[CHGNet 0.3.0+D3(BJ) (machine-learned potential)] ordered WSe1.5S0.5 (space group Cm, monoclinic), freestanding sheet, 1 monolayer: cleaving energy = 0.52 J m⁻²
[PBE+D3(BJ)] ordered Hf0.5Zr0.5Se1.5Te0.5 (space group Pm, monoclinic), freestanding sheet, 3L: cleaving energy = 0.46 J m⁻²